Calculated properties

PET-OMat-S (machine-learned potential) run on Sn2VTi5O2 (Amm2) (remark: doubtful: it relaxed to a cell whose proportions differ from the given one's by over 8%) finished: modulus of rigidity (Hill average) = 53.41 GPa, Young's modulus (Voigt–Reuss–Hill average) = 139.9 GPa, highest Gamma-point phonon wavenumber of the calculated cell = 500.0 1/cm, VRH Poisson's ratio = 0.310, isotropic aggregate VP = 5.609 km/s, transverse elastic wave velocity in the polycrystal = 2.945 km/s